KHg<sub>2</sub>GaS<sub>4</sub> (No. 23) by HSE06 -> calculated energy gap 2.43 eV
Cs<sub>3</sub>Sr<sub>2</sub>Ta<sub>3</sub>O<sub>10</sub> (No. 139), (001) slab by r2SCAN+rVV10 -> surface energy γ 0.10 J/m^2
Ru<sub>2</sub>Ir<sub>2</sub>Si<sub>3</sub>P (No. 14) by r²SCAN -> decomposition energy ΔE<sub>d</sub> (compound minus competing phases) 36 meV atom⁻¹, atomization energy per atom 6.19 eV atom⁻¹, density of states at the Fermi level 0.18 per eV per atom
Mg<sub>2</sub>GaGe<sub>2</sub>P<sub>5</sub> (No. 20) by r²SCAN -> decomposition energy ΔE<sub>d</sub> (compound minus competing phases) 19 meV atom⁻¹
Pt21As8 (Fm-3m), (311) surface by r2SCAN+rVV10 -> workfunction 5.12 eV
Cu<sub>24</sub>AsSe<sub>9</sub>S<sub>2</sub> (No. 1), (001) slab, slab: large by r²SCAN -> r2SCAN-calculated hydrogen adsorption energy ΔE_H 0.56 eV, ΔE<sub>ads</sub>(CO) at the r²SCAN level -0.69 eV, E<sub>ads</sub>(H) − E<sub>ads</sub>(CO) (r²SCAN) 1.25 eV
K<sub>2</sub>Zr<sub>3</sub>Pd<sub>9</sub>P<sub>7</sub> (No. 174), (21-30) slab by r2SCAN+rVV10 -> surface energy γ 1.29 J/m^2
Y<sub>10</sub>HfN<sub>12</sub> (No. 139) by r²SCAN -> volume per atom 14.6 A^3/atom
Y<sub>3</sub>Ni<sub>2</sub>CuSi<sub>5</sub>S (No. 59) by r²SCAN -> total magnetic moment per atom 0.00 μB/atom
Pm<sub>2</sub>Cd<sub>3</sub>F<sub>12</sub> (No. 147) by r2SCAN+rVV10 -> shear elastic modulus 45 GPa, modulus of elasticity in tension 119 GPa
Th<sub>3</sub>Os<sub>4</sub>Si<sub>4</sub> (No. 71) by r²SCAN -> enthalpy of formation -0.73 eV atom⁻¹
La<sub>2</sub>Cu<sub>3</sub>O<sub>6</sub> (No. 65), (010) slab by r2SCAN+U+rVV10 -> surface energy γ 0.61 J/m^2
tantalum dioxide chloride (No. 63) by HSE06 -> total magnetic moment per atom 0.00 μB/atom
Na5La5V6O26 (Pm) by r2SCAN+U -> enthalpy of formation -2.79 eV atom⁻¹
SrCaCoAlO<sub>5</sub> (No. 19) by r²SCAN -> energy by which FM order is favored over the best competing order -74 meV per magnetic atom
nickel tantalate (No. 60) by r2SCAN+U -> total magnetic moment per atom 0.00 μB/atom
BaSr2(AsO4)2 (R-3m) by a search for surface states (r2SCAN) (remark: may differ on a face or cut of like energy; the crystal distorts in a learned potential) -> calculated energy by which filled surface states extend into the bandgap 0.16 eV
niobium sesquioxide (No. 167), (0001) slab by r²SCAN -> surface energy γ 0.84 J/m^2
TaGa<sub>3</sub> (No. 191), (11-20) slab by r²SCAN -> surface energy γ 1.10 J/m^2
Sr2PdBON (P4/nmm) by r2SCAN+rVV10 -> volume per atom 15.6 A^3/atom
AgHIF (No. 36) by r2SCAN+rVV10 -> total magnetic moment per atom 0.00 μB/atom
Zn7Ge(SH)16 (C2) by HSE06 -> calculated smallest valence-to-conduction band separation at the same k-point 3.61 eV, calculated band gap with SOC 3.57 eV
AuAlI<sub>4</sub> (No. 82) by HSE06 -> enthalpy of formation -0.57 eV atom⁻¹
ordered Mg<sub>0.5</sub>Zn<sub>0.5</sub>O (No. 141), gap: G0W0, wavelength: 589, thickness: 500 by r²SCAN -> calculated Kane energy E<sub>P</sub> of the lowest direct interband transition 10.97 eV